Simulation summary

monoclinic Ba4Ca5Se3Te6 (C2, No. 5) / GW (G₀W₀@r2SCAN) / calculated VBM–CBM gap 2.95 eV
monoclinic MgRh2Zn3 intermetallic (P2_1/m, No. 11), (010) facet, 4.0 Å thick film / AM05 / workfunction 2.94 eV
Ni2AuCuSn4 (P-3m1), (10-10) surface, 10.5 Å film / MACE-MPA-0 (machine-learned potential) / E_surf 0.75 J m-2
GeSi7 (P1), neutral Si vacancy (site 1 of 14), 32-atom cell, Si-rich / DFT-LDA (remark: doubtful: it includes the strain energy of another functional's geometry) / E_form 3.48 eV